Computed values

DFT (LDA) predicts that CuSn₃O₄ in P4mm, No. 99 (ε_biax = +0.8% in the (001) plane) has a density of states within about 0.2 eV of the Fermi energy of 0.225 states/eV per atom.
DFT (PBE) gives PdAgCuBi in P3m1, No. 156 (fixed PdAgCuIn cell) a density of states within about 0.2 eV of the Fermi energy of 0.332 states/eV per atom.
DFT (r2SCAN) predicts that GeSb2Te4 in R-3m (-1% biaxial strain in the (0001) plane) (remark: doubtful) has a density of states within about 0.2 eV of the Fermi energy of 0.315 states/eV per atom.
DFT (r2SCAN) predicts that RuNiSi₂ in P4/mmm, No. 123 has a density of states within about 0.2 eV of the Fermi energy of 0.294 states/eV per atom.
DFT (PBE) gives MgAgInSn in F4̄3m, No. 216 (fixed MgAgHgSn cell) a density of states within about 0.2 eV of the Fermi energy of 0.355 states/eV per atom and a ⟨vF⟩ of 8.922 10⁵ m/s.
DFT (LDA) predicts that ScAgC₂ in P4/nmm, No. 129 (at 2 gigapascals) has a density of states within about 0.2 eV of the Fermi energy of 0.208 states/eV per atom.
DFT (LDA) gives CaCu5-type LaNi₅ a density of states within about 0.2 eV of the Fermi energy of 1.274 states/eV per atom and a max. atomic spin moment ms of 0.001 μ_B.
DFT (PBE) predicts that WMoN2 in P63/mmc (-1.6% biaxial strain in the (0001) plane) has a density of states within about 0.2 eV of the Fermi energy of 0.354 states/eV per atom, a ΔE vs. the undeformed cell of 13.08 meV atom⁻¹ and a half-trace of the in-plane stress tensor (compression negative) of -12.71 GPa.